First-principles data

Task: estimate the r2SCAN result for tetragonal MnPd4In3 (space group No. 123).
Answer: wavelength of the reflectance dip 540 nm and dip reflectance 42 %

Task: estimate the r2SCAN result for cubic Sr4Ni (space group No. 221).
Answer: wavelength of the reflectance dip 480 nm and dip reflectance 55 %